Formula  System  Functional  Remark  Total electron ionization cross section at 10 eV [Å²]  Total electron ionization cross section at 12 eV [Å²]  Total electron ionization cross section at 15 eV [Å²]  Total electron ionization cross section at 20 eV [Å²]  Total electron ionization cross section at 30 eV [Å²]  Total electron ionization cross section at 50 eV [Å²]
gaseous ZnMe2(py)  name: dimethyl(pyridine)zinc  binary-encounter-Bethe (BEB) theory on Hartree-Fock orbitals with an ωB97M-V threshold  not checked against measurements  0.305  1.23  3.28  7.45  13.8  19.3
gaseous ReO2Br  name: bromodioxorhenium  binary-encounter-Bethe (BEB) theory on Hartree-Fock orbitals with an ωB97M-V threshold  not checked against measurements; Hartree-Fock's electronic state may differ from DFT's  0.0103  0.234  0.970  3.13  6.33  9.11
gaseous SnClI  name: chloroiodotin  binary-encounter-Bethe (BEB) theory on Hartree-Fock orbitals with an ωB97M-V threshold  not checked against measurements  0.151  1.26  3.60  6.92  10.5  12.6
gaseous ReO2Cl2  name: dichlorodioxorhenium  binary-encounter-Bethe (BEB) theory on Hartree-Fock orbitals with an ωB97M-V threshold  not checked against measurements; its ionization threshold is unsure; Hartree-Fock's electronic state may differ from DFT's  0.0250  0.141  0.717  3.05  6.92  10.5